[r²SCAN] orthorhombic zirconium digermanide (ZrGe₂) (Cmcm): mass per unit volume = 7.17 g/cc, decomposition energy (negative if stable) = -43 meV/atom, cohesive energy of the solid = 5.11 eV atom⁻¹, density of states at the Fermi energy = 0.26 per eV per atom
[r²SCAN] alpha-praseodymium metaborate: mass per unit volume = 4.34 g/cc, decomposition energy (negative if stable) = -3 meV/atom
[r²SCAN] AlB2-type ytterbium diboride: mass per unit volume = 9.32 g/cc, decomposition energy (negative if stable) = 16 meV/atom, cohesive energy of the solid = 5.30 eV atom⁻¹, density of states at the Fermi energy = 1.57 per eV per atom [expt.: density = 9.47 g/cm³ (hexagonal, theoretical (X-ray) density)]
[r²SCAN] MnPd7 (Fm-3m): mass per unit volume = 11.12 g/cc, decomposition energy (negative if stable) = -1 meV/atom, cohesive energy of the solid = 4.18 eV atom⁻¹
[r²SCAN] cubic Mn₂Co₂₁B₆ (Fm3̄m): mass per unit volume = 8.31 g/cc, decomposition energy (negative if stable) = 44 meV/atom, cohesive energy of the solid = 5.04 eV atom⁻¹, density of states at the Fermi energy = 0.87 per eV per atom
[r²SCAN] V2Ru3In (P-3m1): mass per unit volume = 9.99 g/cc, decomposition energy (negative if stable) = 71 meV/atom, cohesive energy of the solid = 5.34 eV atom⁻¹, density of states at the Fermi energy = 0.72 per eV per atom
[r²SCAN] K3BaPt8 (R3m): mass per unit volume = 12.64 g/cc, decomposition energy (negative if stable) = 14 meV/atom, cohesive energy of the solid = 4.63 eV atom⁻¹, density of states at the Fermi energy = 0.32 per eV per atom
[r²SCAN] orthorhombic Ca₂Pt₃Si₅ (Ibam): mass per unit volume = 7.78 g/cc, decomposition energy (negative if stable) = -31 meV/atom, cohesive energy of the solid = 5.34 eV atom⁻¹, density of states at the Fermi energy = 0.27 per eV per atom
[r²SCAN] tetragonal NpPt₂Zn₄ (P4₂/mnm): mass per unit volume = 12.34 g/cc, decomposition energy (negative if stable) = -48 meV/atom, cohesive energy of the solid = 3.74 eV atom⁻¹, density of states at the Fermi energy = 0.36 per eV per atom
[r2SCAN+rVV10] Sc3C (R-3m), no spin: mass per unit volume = 3.10 g/cc, cohesive energy of the solid = 5.43 eV atom⁻¹, density of states at the Fermi energy = 1.348 per eV per atom
[r²SCAN] hexagonal Y₃NiAl₃Ge₂ (P6̄2m): mass per unit volume = 5.29 g/cc, decomposition energy (negative if stable) = -13 meV/atom, cohesive energy of the solid = 4.76 eV atom⁻¹, density of states at the Fermi energy = 0.46 per eV per atom
[r²SCAN] Sr2Sc2(B2O5)(BO3)2 (P-1): mass per unit volume = 3.65 g/cc, decomposition energy (negative if stable) = 0 meV/atom, cohesive energy of the solid = 6.73 eV atom⁻¹
[r²SCAN] spinel ZnSc₂S₄: mass per unit volume = 3.26 g/cc, decomposition energy (negative if stable) = 3 meV/atom, cohesive energy of the solid = 4.88 eV atom⁻¹
[r²SCAN] ScMg2Al (Pmmm): mass per unit volume = 2.44 g/cc, decomposition energy (negative if stable) = 39 meV/atom, cohesive energy of the solid = 2.96 eV atom⁻¹, density of states at the Fermi energy = 0.43 per eV per atom
[r²SCAN] hexagonal Nb₁₈Al₆C₁₂O (P6̄2m), no spin: mass per unit volume = 6.80 g/cc, cohesive energy of the solid = 6.98 eV atom⁻¹, density of states at the Fermi energy = 0.30 per eV per atom
[r2SCAN+rVV10] monoclinic CrPSe₃ (C2/m): mass per unit volume = 4.82 g/cc, decomposition energy (negative if stable) = 22 meV/atom, cohesive energy of the solid = 3.53 eV atom⁻¹